Calculated properties

SiO2 (amorphous, OH coverage 4.1 nm⁻²), reaction O-H* + O-BH2* → (O)2BH* + H2 (later ligand exchange; following O-H* + BH3 → O-BH2* + H2; the grafted B is bonded to one O and one OH of the surface), A_cell = 1.45 nm² / HSE06-D3(BJ)//r²SCAN+rVV10 with a CCSD(T) cluster correction (remark: r2SCAN+rVV10 missed its lab check on barriers; one patch of a glass that a learned potential made) / reaction barrier: 1.23 eV / transition-state energy relative to the adsorbed products: 2.22 eV
adsorbate-free InP(110), etch step *PH2 + *PH → *P + PH3(g) (PH3 forming from PH2 and a neighbouring PH; once the site has reacted with 3 HCl), 1.47 nm² slab cell / RPBE//r²SCAN+rVV10 (remark: not checked against measurements; a higher saddle may lie on the way; the initial surface may have a lower form; the reference surface relaxed to a lower form; the saddle covers only a later part of the step) / activation barrier relative to the initial state: 0.60 eV